First-principles data

1. Ti$_{5}$VS$_{10}$ (P$\bar{1}$, no. 2): DFT-r2SCAN volume 18.5 Å³ per atom
2. La3AuN (Cmcm): r2SCAN+rVV10 volume 25.5 Å³ per atom
3. Ba4MgPu3O12 (C2/m): DFT-r2SCAN volume 15.9 Å³ per atom
4. Tl$_{3}$YAc$_{2}$Te$_{6}$ (C2/m, no. 12): r2SCAN+rVV10 volume 37.8 Å³ per atom
5. Mg$_{2}$Au$_{6}$Al (P4$_{2}$/mnm, no. 136): DFT-r2SCAN volume 17.0 Å³ per atom
6. TlCu$_{2}$HfBr$_{8}$ (P$\bar{1}$, no. 2): r2SCAN+rVV10 volume 29.7 Å³ per atom
7. CaPd$_{6}$Ag$_{6}$ (Immm, no. 71): DFT-r2SCAN volume 17.5 Å³ per atom
8. K$_{2}$Np$_{2}$PuSe$_{6}$ (C2/m, no. 12): r2SCAN+rVV10 volume 32.0 Å³ per atom
9. CaPd4Zn2Ga (R-3m): DFT-r2SCAN volume 16.6 Å³ per atom
10. Ca$_{2}$IrGa$_{7}$ (P$\bar{4}$m2, no. 115): DFT-r2SCAN volume 18.9 Å³ per atom
11. Y2Ni6B (R-3m): DFT-r2SCAN volume 13.0 Å³ per atom
12. Ca$_{2}$Co$_{2}$Ga (Immm, no. 71): DFT-r2SCAN volume 19.5 Å³ per atom